Calculated properties

Compound & Symmetry & Theory & E$_{form}$ [eV per atom] \\
\hline
Cu$_{2}$InGaO$_{4}$ & P$\bar{3}$m1 & r2SCANh & -1.39 \\